Computed values

Formula  Symmetry  Theory  net magnetic moment μ [Bohr magnetons per atom]
Hf₂Zr₂O  #12  GGA-PBEsol  0.00